{"compound": "BaMgPH", "space_group": "P63mc", "system": "-3% biaxial strain in the (0001) plane, other dimensions held", "method": "HSE06 hybrid DFT", "lowest zone-center optical phonon frequency (negative if imaginary) [cm^-1]": 70.72}
{"compound": "NbCoMo4", "space_group": "Cmm2", "system": "+2.4% biaxial strain in the (001) plane, other dimensions held", "method": "SCAN", "theoretical bandgap [eV]": 0.00}
{"compound": "MgZn6Te7", "space_group": "R3m", "method": "DFT (PBEsol)", "C13 [GPa]": 28.23, "C33 [GPa]": 88.32, "C44 [GPa]": 17.50, "isotropic Poisson ratio (VRH)": 0.307, "longitudinal sound velocity v_l (polycrystalline) [km/s]": 3.742, "polycrystalline shear wave velocity [km/s]": 1.976}
{"compound": "CdAu2F8", "space_group": "C2/m", "method": "optB88-vdW", "E_form [eV per atom]": -1.46}
{"compound": "ordered W0.5Mo0.5O2", "space_group": "Cmmm", "system": "-1.5% uniaxial strain along [001]", "method": "r2SCAN meta-GGA", "a [angstrom]": 6.994, "lattice constant b [angstrom]": 7.024, "lattice parameter c [angstrom]": 2.655, "mass density [g cm⁻³]": 8.755, "mean NN distance [angstrom]": 1.963, "d_min(O–first shell) [angstrom]": 1.942}
{"compound": "HfTi2", "space_group": "P6/mmm", "method": "r2SCAN meta-GGA", "lowest zone-center optical phonon frequency (negative if imaginary) [cm^-1]": 140.1, "basal-plane resistivity due to electron-phonon scattering at 300 K [μΩ-cm]": 51.41, "c-axis ρ_e-ph at 300 K [μΩ-cm]": 63.43, "electron mean free path λ (300 K) [nm]": 3.923}
{"compound": "K2FeGeTe4", "space_group": "I-42m", "system": "-0.5% uniaxial strain along [001]", "method": "r2SCAN meta-GGA", "a [angstrom]": 8.601, "lattice parameter c [angstrom]": 7.086, "mass density [g cm⁻³]": 4.543, "mean NN distance [angstrom]": 2.864, "d_min(Ge–first shell) [angstrom]": 2.650, "maximum first-shell bond length around germanium [angstrom]": 2.650}
{"compound": "ordered Mg0.125Zn0.875S0.625Se0.375", "space_group": "P3m1", "method": "r²SCAN+rVV10", "atomic volume [Å³ per atom]": 20.9}
{"compound": "alpha-V2O5", "system": "+1.5% biaxial strain in the (100) plane", "measured": "unstrained V2O5 (Pmmn): static permittivity = 13.84", "method": "DFT (PBEsol)", "ε(0)": 16.6}
{"compound": "BeSe", "space_group": "P42/mnm", "system": "+2% uniaxial strain along [001], other dimensions held", "measured": "unstrained BeSe (adamantine, F-43m): band gap = 4.3 eV (300 K)", "method": "HSE06 hybrid DFT", "theoretical bandgap [eV]": 3.80}
{"compound": "WZrS2Se2", "space_group": "P3m1", "system": "+1.6% biaxial strain in the (0001) plane", "method": "HSE12s", "electronic DOS in a window of about ±0.2 eV centered on the Fermi energy [states/eV per atom]": 0.227}
{"compound": "Ti2RuNiAl2", "space_group": "P-6m2", "method": "OFR2", "electronic DOS in a window of about ±0.2 eV centered on the Fermi energy [states/eV per atom]": 0.737}